Calculated properties

Within r²SCAN, Ti4GeB4N (space group P-6m2) is found to have a net magnetization of 0.00 μB per atom.

intermetallic V2MnOs (space group No. 225) was studied in r²SCAN, where its net magnetization equals 0.14 μB per atom.

Within r2SCAN+rVV10, GaGePSi (space group No. 31) is found to have a net magnetization of 0.00 μB per atom.

intermetallic Sc2VRu3 (space group No. 194) was studied in r²SCAN (remark: the magnetic order is undecided), where its net magnetization equals 0.00 μB per atom.